Formula, Case, Functional, Remark, Result
Mo(110)-(2×1) with 0.5 ML of O in threefold hollow sites, "C atom (bonded to 3 H and N; one of 8 alike) of intact adsorbed Ti(NMe2)4, coverage 0.89 per nm²", r²SCAN ΔSCF on r²SCAN+rVV10 geometries, "not checked against measurements; at best metastable, as a reacted form is lower", "core-level C 1s binding-energy shift (relative to C bonded to 3 H and N in gaseous Ti(NMe2)4, a mean over 8 such atoms, after adding the adsorbate-free surface's work function) -0.66 eV; initial-state part of the C 1s shift (relative to C bonded to 3 H and N in gaseous Ti(NMe2)4, a mean over 8 such atoms, after adding the adsorbate-free surface's work function) 1.37 eV; final-state (screening) part of the C 1s shift (relative to C bonded to 3 H and N in gaseous Ti(NMe2)4, a mean over 8 such atoms, after adding the adsorbate-free surface's work function) -2.03 eV"
bare GaAs(110), "surface As atom (bonded to 3 Ga, and to Zr of the adsorbate; 0.2 Å below the adsorbate-free surface's top heavy atom; one of 2 alike) beside intact adsorbed ZrCl4, coverage 0.74 per nm²", HSE06 ΔSCF on r²SCAN+rVV10 geometries, "its lab check passed, but had no case like this; its calibration, in a metal, may not carry over", "As 3d5/2 core ionization energy (relative to the vacuum level of the surface with no adsorbate, calibrated using one experimental peak) 45.64 eV"
amorphous In-Zn oxide (In:Zn = 1:2), "O atom (bonded to 2 In and 2 Zn; 2.92 Å from the defect) at an O vacancy holding one H (charge -1; as H on metal; the missing O was bonded to 3 Zn; nearest metals Zn at 1.7 Å, Zn at 1.7 Å, Zn at 2.8 Å, Zn at 3.1 Å and In at 3.1 Å)", HSE06 on r²SCAN geometries, "such values missed their lab check; a learned potential made the glass; it may ionize in a larger cell; metals trap two of the electrons, and in HSE06 such forms are almost never as stable as charge +1; includes a lasting rearrangement of the glass", ¹⁷O quadrupolar coupling constant C_Q -2.11 MHz
GaN, "(Fᵢ + Ge_Ga) complex, charge +1, spin 1/2, about C1 symmetry, nucleus: Ga with 4 N at 1.94 to 1.96 Å, 1.95 Å from the atom with the most spin", HSE06 hybrid DFT, this charge is never the stable one; the isotropic part lacks core polarization, ⁶⁹Ga isotropic hyperfine coupling -72.0 MHz; dipolar hyperfine coupling T(⁶⁹Ga) (A∥ = A_iso + 2T) -1.82 MHz